Calculated properties

## α-cristobalite SiO2(101) slab with 4.9 single Si–OH groups per square nanometer of surface, reaction Si-O-H* + SiH(NMe2)3 → Si-O-SiH(NMe2)2* + HNMe2 (next cycle's ligand exchange; following O-H* + SiCl4 → O-SiCl3* + HCl and then O-SiCl3* + H2O → O-SiCl2(OH)* + HCl and then O-SiCl2(OH)* + H2O → O-SiCl(OH)2* + HCl and then O-SiCl(OH)2* + H2O → O-Si(OH)3* + HCl; the grafted Si is bonded to one O of the surface), A_cell = 1.63 nm²
transition-state theory on HSE06-D3(BJ)//r2SCAN+rVV10 results
remark: r2SCAN+rVV10 missed its lab check on barriers
log10 k for the surface reaction of the adsorbed reactant (k in s⁻¹, 100 °C): 2.4
log10 k for the surface reaction of the adsorbed reactant (k in s⁻¹, 200 °C): 4.7
log10 k for the surface reaction of the adsorbed reactant (k in s⁻¹, 300 °C): 6.1
log10 k for the surface reaction of the adsorbed reactant (k in s⁻¹, 400 °C): 7.1